compound & space group & case & theory & remark & result & experimental value \\
\hline
PdHf$_2$Si$_2$ & #12 & - & HISS & - & theoretical electronic band gap 0.00 eV & - \\
ordered Mg$_{0.5}$Cd$_{0.25}$Hg$_{0.25}$Se & #8 & (010)-oriented surface, 4.3 Å thin film & HSE06 hybrid DFT & - & EA 3.48 eV & - \\
ThSrK$_2$Se$_4$ & #10 & neutral Se vacancy defect (Vac$_{Se}$) (next to 3 K, 1 Sr and 2 Th), 32-site supercell, all Δμ = 0 relative to the elemental phases & HSE06 hybrid DFT & - & defect formation energy 4.96 eV & - \\
AlZr$_2$Si$_2$ & #15 & (010)-oriented surface, 5.2 Å thin film & optB88-vdW & doubtful: the k-mesh, or the interpolation on it, may be too coarse & workfunction 3.74 eV & - \\
Zr2AgIn & P4/mmm & neutral O interstitial, 32-atom cell, from the pure elements & MACE-MPA-0 (machine-learned potential) & - & defect formation energy -4.08 eV & - \\
Al$_5$Co$_2$ & #166 & (11-20)-oriented surface, 6.9 Å thin film & BEEF-vdW & doubtful: it includes the strain energy of another functional's geometry & γ$_{surf}$ 1.56 J m⁻² & - \\
CoFe$_2$Mn & #25 & - & PET-OMat-S (machine-learned potential) & - & V/N 11.4 Å3/atom & - \\
InBiSe2 & R3m & - & SCAN0 & - & theoretical width of the largest electronic gap close to E$_F$ 1.578 eV; theoretical HOMO-LUMO energy gap ΔE$_{HL}$ 1.578 eV & - \\
Cd$_2$BaRb$_2$Se$_2$S$_2$ & #8 & - & HSE06 hybrid DFT & - & average distance between each Se atom and its closest neighbour 2.658 Å; average distance between each S atom and its closest neighbour 2.561 Å & - \\
Ag$_6$Zn$_5$Li$_3$ & #38 & - & vdW-DF3-opt1 & doubtful: it includes the strain energy of another functional's geometry & formation energy from the elements -0.15 eV per atom & - \\
GaNi$_2$Mg & #123 & - & HISS+SOC & - & density of electronic states g(E) within roughly 0.2 eV on either side of the Fermi level 0.347 states/eV per atom; avg. Fermi velocity v$_F$ 7.384 10⁵ m/s & - \\
AlZr$_3$N & #63 & Sc substitutional on Zr (Sc$_{Zr}$) (15-fold site), on 1 of 18 sublattice sites & r2SCAN+SOC & - & density of electronic states g(E) within roughly 0.4 eV on either side of the Fermi level 0.563 states/eV per atom & - \\
AlPd$_4$Sc$_5$ & #123 & (101)-oriented surface, 9.7 Å thin film & HSE06 hybrid DFT & doubtful: it includes the strain energy of another functional's geometry & γ$_{surf}$ 1.62 J m⁻² & - \\
Zn$_2$CdPbSe$_4$ & #82 & (100)-oriented surface, 9.2 Å thin film & DFT (PBEsol) & - & γ$_{surf}$ 0.31 J m⁻² & - \\
ordered InP$_{0.5}$As$_{0.5}$ & #8 & (010)-oriented surface, 6.3 Å thin film & DFT-LDA & - & EA 4.67 eV & - \\
Cr$_2$AlC (chromium aluminum carbide) & #160 & (11-20)-oriented surface, 5.6 Å thin film & DFT (PBEsol) & - & theoretical electronic band gap 0.00 eV & bulk Cr2AlC (MAX phase): band gap = 0 eV (metallic, no gap) \\
Fe$_2$Si (diiron silicide) & #189 & (10-10)-oriented surface, 11.1 Å thin film & HSE06 hybrid DFT & - & workfunction 4.68 eV & - \\
PtHfSi$_2$ & #31 & (010)-oriented surface, 17.1 Å thin film & DFT (PBEsol) & - & workfunction 3.81 eV & - \\
beta-bismuth niobate & - & Gd substitutional on Bi (Gd$_{Bi}$) (6-fold site), on 1 of 4 sublattice sites & r2SCAN meta-GGA & - & net spin magnetisation per cell 7 Bohr magnetons; highest spin moment of any atom 6.750 Bohr magnetons & - \\
W$_3$Nb & #225 & neutral W vacancy defect (Vac$_{W}$) (next to 4 Nb and 4 W), calculated in a cell of 32 atoms & HSE06 hybrid DFT & - & density of electronic states g(E) within roughly 0.4 eV on either side of the Fermi level 0.429 states/eV per atom & - \\
rock-salt strontium sulphide & #225 & neutral interstitial Sr (Sr$_{i}$), S-rich limit, 32-atom supercell & r2SCAN+D3(BJ)-ATM & - & defect formation energy 9.73 eV & - \\
MgSbSe$_2$Br & #12 & (100)-oriented surface, 13.0 Å thin film & DFT (PBEsol) & - & EA 4.48 eV & - \\
Pd$_3$Te$_4$ & #12 & neutral Te vacancy defect (Vac$_{Te}$) (4-fold site), calculated in a cell of 28 atoms & DFT (PBEsol) & - & density of electronic states g(E) within roughly 0.4 eV on either side of the Fermi level 0.503 states/eV per atom & - \\
CuCo$_5$ & #187 & - & DFT (PBEsol) & - & total magnetic moment per atom 1.29 μB per atom & - \\